We ran r2SCAN meta-GGA on the (110) surface of FePd3Cu (Cmcm) (7.6 Å film) (remark: doubtful) and found that its DOS spin polarization near EF is -38.21 %. We ran DFT (PBEsol) on La₆AlCrO₂ (Fm3̄m, cubic) and found that its DOS spin polarization near EF is 1.53 %, its Hill-averaged shear modulus GH is 32.93 GPa, its transverse sound velocity vt of the polycrystalline aggregate is 2.270 km/s and its Debye temperature (elastic) is 259.6 K. We ran HSE06 hybrid DFT on the (110) surface of MnPd₄Al₅ (P4/mmm, tetragonal) (8.5 Å thick layer) (remark: doubtful) and found that its DOS spin polarization near EF is 0.83 %. We ran r2SCAN meta-GGA on the (110) surface of TiAu₃Zn₂ (P4/mmm, tetragonal) (8.6 Å thick layer) (remark: doubtful) and found that its DOS spin polarization near EF is 7.50 %. When the (100) surface of PrCoGe (P4/nmm) (6.1 Å film) is calculated with DFT (PBEsol) (remark: doubtful: the cells may be in different spin or electronic states, so their differences needn't come from the stated change), the DOS spin polarization near EF is 75.74 %. We ran DFT (PBEsol) on the (110) surface of CoAg₃Zn₄ (P4/mmm, tetragonal) (8.0 Å thick layer) (remark: doubtful) and found that its DOS spin polarization near EF is -32.51 %. When neutral Vac_{P} in CaCo₄P₂ (P4₂/mnm, tetragonal) (28-atom simulation cell) is calculated with SOGGA (remark: doubtful: the result may owe much to the strain of another method's geometry), the DOS spin polarization near EF is -23.36 %, the M_tot per cell is 8.561 μB and the maximum local spin moment is 1.025 μB. When the (001) surface of MnCu2Zn6 (C2/m) (11.3 Å film) is calculated with DFT (PBEsol) (remark: not the ground state; doubtful), the DOS spin polarization near EF is -26.58 %. We ran HSE06 hybrid DFT on MnAu₂Ag₆ (C2/m, monoclinic) (remark: doubtful) and found that its DOS spin polarization near EF is -9.86 %. When a slab model of the (110) surface of Hf₂Au₃Cu (thickness ≈ 7 Å, Hg substituted for the outermost Au) is calculated with BEEF-vdW (remark: doubtful: the run may have ended in a false, metastable or unconverged electronic or spin state), the DOS spin polarization near EF is 7.32 % and the maximum local spin moment is 0.208 μB. We ran rMS-RPBEl on a neutral Cr vacancy in W3Cr2N5 (P-6m2) (40-atom cell) and found that its DOS spin polarization near EF is 17.08 %, its M_tot per cell is 12.38 μB and its maximum local spin moment is 2.543 μB. When Zn_{Al} (site 1 of 4) in NiCu₃Al₂ (P3m1, trigonal) (dopant: Zn, 25%) is calculated with r2SCAN+rVV10, the DOS spin polarization near EF is -14.33 % and the maximum local spin moment is 0.406 μB. We ran r2SCAN meta-GGA on Mn substituting for Al in V3Al (Pm-3n) (1 in 8) and found that its DOS spin polarization near EF is -13.18 %. We ran r2SCAN meta-GGA on the (100) surface of Mn₂Pt₅Zn (Pbam, orthorhombic) (5.4 Å thick layer) and found that its DOS spin polarization near EF is 7.76 % and its maximum local spin moment is 4.311 μB. We ran r2SCAN meta-GGA on the (111) surface of EuTl₃ (Pm3̄m, cubic) (8.2 Å thick layer) and found that its DOS spin polarization near EF is 29.65 % and its maximum local spin moment is 6.603 μB. When neutral Va_{Se} (site 2 of 4) in Mo₃VSe₈ (Pmm2, orthorhombic) (24-atom simulation cell) is calculated with rMS-RPBEl, the DOS spin polarization near EF is -9.16 %, the M_tot per cell is 1.74 μB and the maximum local spin moment is 1.169 μB. When the (101̄0) surface of ErAuSn (P6₃mc, hexagonal) (4.0 Å thick layer) is calculated with DFT (PBEsol), the DOS spin polarization near EF is -77.49 % and the maximum local spin moment is 2.373 μB. When the (100) surface of Y₃Fe₂B₂N₃ (I4/mmm, tetragonal) (3.4 Å thick layer) is calculated with HSE06 hybrid DFT (remark: doubtful), the DOS spin polarization near EF is 6.58 %. We ran r2SCAN+rVV10 on Zn_{Al} in ScV₂AlO₆ (R3, rhombohedral) (substitution level 1/4) and found that its DOS spin polarization near EF is 100 % and its M_tot per cell is 15 μB. We ran HSE12 on Fe_{Sn} in Au₅Sn (R32, rhombohedral) (substitution level 1/4) and found that its DOS spin polarization near EF is 4.26 % and its maximum local spin moment is 3.747 μB. We ran r2SCAN meta-GGA on Pd substituting for Ni (site 1 of 4) in Ni9In2Sn (P4/mmm) (1 in 36) and found that its DOS spin polarization near EF is -45.37 %. When Ag_{Si} in Co₃Si (P6₃/mmc, hexagonal) (substitution level 1/6) is calculated with HSE06 hybrid DFT, the DOS spin polarization near EF is -18.99 %, the M_tot per cell is 31.21 μB and the maximum local spin moment is 1.976 μB. When vanadium on the Pd site in PdAl (P2₁3, cubic) (dopant: V, 3.12%) is calculated with MS0, the DOS spin polarization near EF is 4.96 %, the M_tot per cell is 3.096 μB and the maximum local spin moment is 2.355 μB. When a slab model of the (111) surface of Mn₃Rh (thickness ≈ 8 Å, Fe substituted for the outermost Mn) is calculated with HSE06 hybrid DFT, the DOS spin polarization near EF is -47.86 % and the maximum local spin moment is 3.824 μB. We ran HSE06 hybrid DFT on the (112̄0) surface of Co₄PdNi (P6̄m2, hexagonal) (5.1 Å thick layer) (remark: doubtful) and found that its DOS spin polarization near EF is 26.92 %. When Fe_{Si} in Hf₅Si₃ (P6₃/mcm, hexagonal) (dopant: Fe, 16.7%) is calculated with r2SCAN meta-GGA, the DOS spin polarization near EF is 2.71 %. When neutral Nᵢ in LaCoNi (P6̄m2, hexagonal) (24-atom simulation cell) is calculated with r2SCAN meta-GGA, the DOS spin polarization near EF is -43.28 %, the M_tot per cell is 12.29 μB and the maximum local spin moment is 1.760 μB. When the (111) surface of CrRh₃ (Pm3̄m, cubic) (4.3 Å thick layer) is calculated with LDA (VWN), the DOS spin polarization near EF is 38.51 % and the maximum local spin moment is 2.207 μB. We ran AM05 on cubic perovskite SrNiO₃ and found that its DOS spin polarization near EF is -36.79 %. We ran r2SCAN meta-GGA on the (101) surface of FeAuZn (P4/nmm, tetragonal) (11.3 Å thick layer) (remark: doubtful) and found that its DOS spin polarization near EF is -29.87 %. When the (100) surface of Fe₄Pd₄Ni₅ (I4/m, tetragonal) (4.7 Å thick layer) is calculated with DFT (PBEsol) (remark: doubtful), the DOS spin polarization near EF is -44.07 %. We ran DFT (PBEsol) on neutral Vac_{K} in K₂CuPbN₆O₁₂ (Fmmm, orthorhombic) (44-atom simulation cell) and found that its DOS spin polarization near EF is -32.27 % and its maximum local spin moment is 0.557 μB.